DFT results

MgBe2Te3 [Cc] by r2SCAN+rVV10 and r2SCAN (remark: signs depend on the cell's orientation) → piezoelectric stress coefficient (e11) -0.03 C/m², piezoelectric stress coefficient (e12) 0.00 C/m², piezoelectric stress coefficient (e13) 0.02 C/m², piezoelectric stress coefficient (e15) -0.04 C/m², piezoelectric stress coefficient (e24) -0.04 C/m², piezoelectric stress coefficient (e26) 0.01 C/m²
MgInCrO4 [P4122] by r2SCAN+U and HSE06 (remark: signs depend on the cell's orientation) → piezoelectric stress coefficient (e14) -0.03 C/m²
rhombohedral KIO$_{3}$ by r2SCAN meta-GGA (remark: signs depend on the cell's orientation) → piezoelectric stress coefficient (e15) -0.97 C/m², piezoelectric stress coefficient (e22) 0.05 C/m², piezoelectric stress coefficient (e31) -0.62 C/m², piezoelectric stress coefficient (e33) -1.46 C/m²
triclinic lithium niobium oxide (Li$_{3}$Nb$_{4}$O$_{12}$) [P1] by r2SCAN and HSE06 (remark: signs depend on the cell's orientation) → piezoelectric stress coefficient (e31) -0.32 C/m², piezoelectric stress coefficient (e32) -0.21 C/m², piezoelectric stress coefficient (e33) -1.81 C/m², piezoelectric stress coefficient (e34) 0.06 C/m², piezoelectric stress coefficient (e35) -0.42 C/m², piezoelectric stress coefficient (e36) -0.35 C/m²
rhombohedral nickel manganese tin oxide (Ni$_{2}$MnSnO$_{6}$) [R3] by r2SCAN+U and HSE06 (remark: signs depend on the cell's orientation) → piezoelectric stress coefficient (e11) 0.32 C/m², piezoelectric stress coefficient (e14) 0.13 C/m², piezoelectric stress coefficient (e15) 0.32 C/m², piezoelectric stress coefficient (e22) 0.13 C/m², piezoelectric stress coefficient (e31) 0.00 C/m², piezoelectric stress coefficient (e33) 0.08 C/m²
Na3POS3 [Cmc21] by r2SCAN meta-GGA (remark: signs depend on the cell's orientation) → piezoelectric stress coefficient (e15) 0.13 C/m², piezoelectric stress coefficient (e24) 0.13 C/m², piezoelectric stress coefficient (e31) 0.18 C/m², piezoelectric stress coefficient (e32) 0.15 C/m², piezoelectric stress coefficient (e33) -0.34 C/m²
Nd3MnGaS7 [P63] by r2SCAN and HSE06 (remark: signs depend on the cell's orientation) → piezoelectric stress coefficient (e14) -0.04 C/m², piezoelectric stress coefficient (e15) 0.08 C/m², piezoelectric stress coefficient (e31) 0.12 C/m², piezoelectric stress coefficient (e33) -1.61 C/m²
triclinic Zr$_{2}$ON$_{2}$ [P1] by r2SCAN meta-GGA (remark: signs depend on the cell's orientation) → piezoelectric stress coefficient (e31) -0.10 C/m², piezoelectric stress coefficient (e32) 0.05 C/m², piezoelectric stress coefficient (e33) -0.05 C/m², piezoelectric stress coefficient (e34) 0.09 C/m², piezoelectric stress coefficient (e35) 0.07 C/m², piezoelectric stress coefficient (e36) 0.02 C/m²
Mg2ScWO6 [P1] by r2SCAN+U and HSE06 (remark: signs depend on the cell's orientation) → piezoelectric stress coefficient (e11) 0.25 C/m², piezoelectric stress coefficient (e12) 0.31 C/m², piezoelectric stress coefficient (e13) 0.26 C/m², piezoelectric stress coefficient (e14) -0.10 C/m², piezoelectric stress coefficient (e15) 0.68 C/m², piezoelectric stress coefficient (e16) -0.49 C/m²
monoclinic samarium zirconium fluoride (SmZrF$_{7}$) [P2$_{1}$] by r2SCAN meta-GGA (remark: signs depend on the cell's orientation) → piezoelectric stress coefficient (e14) -0.04 C/m², piezoelectric stress coefficient (e16) 0.23 C/m², piezoelectric stress coefficient (e21) 0.12 C/m², piezoelectric stress coefficient (e22) 0.17 C/m², piezoelectric stress coefficient (e23) 0.03 C/m², piezoelectric stress coefficient (e25) -0.05 C/m²
tetragonal GaCuSiSe$_{4}$ [I$\bar{4}$] by r2SCAN meta-GGA (remark: signs depend on the cell's orientation) → piezoelectric stress coefficient (e14) 0.02 C/m², piezoelectric stress coefficient (e15) 0.02 C/m², piezoelectric stress coefficient (e31) 0.06 C/m², piezoelectric stress coefficient (e36) 0.10 C/m²
Ag3GeF7 [Cm] by r2SCAN meta-GGA (remark: signs depend on the cell's orientation) → piezoelectric stress coefficient (e31) -0.33 C/m², piezoelectric stress coefficient (e32) -0.06 C/m², piezoelectric stress coefficient (e33) -0.50 C/m², piezoelectric stress coefficient (e35) 0.10 C/m²